Simulation summary

cubic O₃Y₂, diffusion of interstitial Cl, path: the lowest for long-range travel, charge +1 / PBEsol (remark: a rival form or path lies close; not checked against measurements) / ΔVm (> 0 if the migration barrier rises under compression): -1.8 Å³ / lowest slope of migration energy vs. tensile biaxial strain in the (001) plane among hop orientations: -11 meV/% / highest slope of migration energy vs. tensile biaxial strain in the (001) plane among hop orientations: 47 meV/% / lowest (signed) strain coefficient of the migration energy among orientations, under uniaxial tension along [110]: -29 meV/% / highest change in migration barrier per unit tensile strain over all orientations, uniaxial stress along [110]: 53 meV/%